DFT results

[r²SCAN] monoclinic Ga2O3, (Li_Ga–C_O) defect complex, charge +2, at a 6-fold site of Ga, 3-fold site of O and a 4-fold site of O, C1 symmetry, local vibrational mode: the 3rd highest of 3 (remark: its lab check passed, but had no case like this; the structure may be metastable in r2SCAN; may lie within the host's longitudinal optical band): isotope shift of the harmonic wavenumber (¹³C in place of ¹²C at the defect's C) = -5.1 cm-1
[r²SCAN] 4H-SiC (P63mc), Be on Si's site next to interstitial F, 4H polytype, charge -1, C1 symmetry, local vibrational mode: the 5th highest of 5, mainly a stretch of C-Be, in a phonon gap (remark: its lab check passed, but had no case like this): isotope shift of the harmonic wavenumber (¹³C in place of ¹²C at a C 1.87 Å from the defect's Be) = -16.3 cm-1
[r²SCAN] zinc-blende GaAs, O_i, charge -2, Td symmetry, local vibrational mode: the only one, 3-fold degenerate: isotope shift of the harmonic wavenumber (¹⁸O in place of ¹⁶O at the defect's O) = -19.9 cm-1
[r²SCAN] m-HfO2, (La_Hf–C_O) defect complex, charge +3, at a 3-fold site of O, C1 symmetry, local vibrational mode: the highest of 3, mainly a stretch of O-C (remark: its lab check passed, but had no case like this): isotope shift of the harmonic wavenumber (¹³C in place of ¹²C at the defect's C) = -31.1 cm-1, isotope shift of the harmonic wavenumber (¹⁸O in place of ¹⁶O at an O 1.30 Å from the defect's C) = -24.8 cm-1